NbFeCuLiO5 [No. 5]; HSE06; calculated least direct gap 2.03 eV